Simulation summary

formula  symmetry  case  theory  result  observed
La$_3$IrPt$_2$Sn$_3$  P$\bar{6}$2m  -  PBEsol with the coupling to phonons  electronic specific heat coefficient γ 8.73 mJ/(mol K²)  -
TiMo$_5$P$_2$  I222  -  r²SCAN  formation energy from the elements -0.49 eV atom⁻¹  -
TiCuGaSi  Pmmm  -  r2SCAN+rVV10  formation energy from the elements -0.38 eV atom⁻¹  -
MgGa  Cmcm  -  PBEsol  logarithmically averaged phonon energy ħω_log 12.8 meV; defect-free London length λ$_L$ 35 nm; intrinsic coherence length ξ$_0$ 3502 nm; λ⟨ω²⟩ 126 meV²  -
Ca$_2$MgPd$_3$  R$\bar{3}$m  -  r²SCAN  electrical resistivity of a square nanowire 8 nm wide at room temperature (r2SCAN) 21.2 uOhm cm  -
CaInSn$_2$  P4/mmm  wavelength: 633, thickness: 10  PBE, for the best-conducting or the mean polarisation  lowest plasmon energy for the most conductive or the average polarisation 12.26 eV  -
K$_2$(ClF$_4$)(HF$_2$)  P4/mbm  -  HSE06, of the electrons alone, at long wavelengths  Δn 0.042; optical refractive index 1.416  -
NbS$_2$Cl$_2$  Cm  -  r2SCAN+rVV10  mass density 3.59 g cm⁻³; E$_{compound}$ − E$_{competing}$ phases 103 meV/atom; cohesion energy 4.29 eV atom⁻¹  NbS2Cl2 (monoclinic, C2/m): density = 3.45 g/cm³ (X-ray density)